Computed values

When K3BaSe2Br in P4/mmm is calculated with PET-OMat-S (machine-learned potential), the E_f is -1.5 eV atom⁻¹.
We ran PBEsol on Ti2HfCN2 in C2/c and found that its cell volume per atom is 10 Å³ per atom.